DFT results

| Crystal | Symmetry | System | Method | Remark | Result |
|---|---|---|---|---|---|
| ordered Hf₀.₅Ti₀.₅S₂ | P2/m | - | PBE+D3(BJ) | - | avg. NN distance at the Ti site (6 neighbors) 2.437 angstrom |
| ordered PbTe₀.₅S₀.₅ | R3̄m | biaxial ε_∥ = +3%, (0001) plane | DFT (PBE) | - | atomic volume 31.8 Å^3/atom |
| BaTaO₃ | Pm3̄m | - | LDA+SOC | - | calculated band-gap energy 0.00 eV |
| Co₂Ni₂Ag | R3̄m | - | PET-OMat-S (machine-learned potential) | - | enthalpy of formation 0.22 eV per atom |
| antifluorite lithium telluride | - | - | RPBE+D3 | without LO-TO splitting | maximum zone-center phonon frequency (no LO-TO splitting) 303 1/cm |
| NbN | P63/mmc | on the lattice of HfN | DFT (PBE) | without LO-TO splitting | maximum zone-center phonon frequency (no LO-TO splitting) 603 1/cm |
| LaAl₃C₃ | P6₃/mmc | 3 GPa | DFT (PBEsol) | - | volume change -1.938 % |
| ordered Sn₀.₅Ge₀.₅ | P3m1 | - | PET-OMat-S (machine-learned potential) | - | atomic volume 30.2 Å^3/atom |